Computed values

1. monoclinic ScCuTe2 (#10): r²SCAN+rVV10 wavelength of the dip in reflectivity 550 nm, R at the reflectance dip 37 %
2. hexagonal Ga3CuCa3Si2 (#189): r²SCAN wavelength of the dip in reflectivity 720 nm, R at the reflectance dip 51 %
3. orthorhombic Cu2Pd10La (#69): r²SCAN wavelength of the dip in reflectivity 460 nm, R at the reflectance dip 52 %
4. tetragonal Al2PtNi (#123): r²SCAN wavelength of the dip in reflectivity 600 nm, R at the reflectance dip 39 %
5. tetragonal La2SrSbN (#123): r²SCAN+rVV10 wavelength of the dip in reflectivity 570 nm, R at the reflectance dip 10 %
6. Hf2SbTe2 (R-3m): r²SCAN+rVV10 wavelength of the dip in reflectivity 730 nm, R at the reflectance dip 28 %
7. hexagonal Au5Zr (#189): r²SCAN wavelength of the dip in reflectivity 440 nm, R at the reflectance dip 43 %
8. MgAg4Zn4 (I4/mmm): r²SCAN wavelength of the dip in reflectivity 470 nm, R at the reflectance dip 70 %
9. tetragonal GaIrSr (#129): r²SCAN wavelength of the dip in reflectivity 450 nm, R at the reflectance dip 37 %
10. YNiSi (P-6m2): r²SCAN wavelength of the dip in reflectivity 400 nm, R at the reflectance dip 20 %
11. orthorhombic IrZn2BiO8 (#65): r²SCAN wavelength of the dip in reflectivity 500 nm, R at the reflectance dip 30 %
12. Sc3Zr4Al (Immm): r²SCAN wavelength of the dip in reflectivity 690 nm, R at the reflectance dip 55 %
13. Sc6MgSb2 (P-62m): r²SCAN wavelength of the dip in reflectivity 480 nm, R at the reflectance dip 37 %
14. BaSrCa2Ni (P4/mmm): r²SCAN wavelength of the dip in reflectivity 570 nm, R at the reflectance dip 47 %
15. Sr2NiAu (Amm2): r²SCAN wavelength of the dip in reflectivity 690 nm, R at the reflectance dip 49 %
16. ErCu2In (Fm-3m): r²SCAN wavelength of the dip in reflectivity 440 nm, R at the reflectance dip 40 %
17. cubic Ga3Ag (#221): r²SCAN wavelength of the dip in reflectivity 630 nm, R at the reflectance dip 81 %
18. orthorhombic IrLa4Se3 (#65): r²SCAN+rVV10 wavelength of the dip in reflectivity 650 nm, R at the reflectance dip 21 %
19. tetragonal MoHfN (#129): r²SCAN wavelength of the dip in reflectivity 560 nm, R at the reflectance dip 38 %
20. C14 YOs2 (P63/mmc): r²SCAN wavelength of the dip in reflectivity 490 nm, R at the reflectance dip 56 %
21. tetragonal In5HfMg4 (#123): r²SCAN wavelength of the dip in reflectivity 500 nm, R at the reflectance dip 67 %
22. cubic CuIrTiMg (#216): r²SCAN wavelength of the dip in reflectivity 440 nm, R at the reflectance dip 42 %
23. rhombohedral Ag2CuMg4 (#166): r²SCAN wavelength of the dip in reflectivity 550 nm, R at the reflectance dip 63 %
24. cubic YbPo (#225): r²SCAN+rVV10 wavelength of the dip in reflectivity 660 nm, R at the reflectance dip 21 %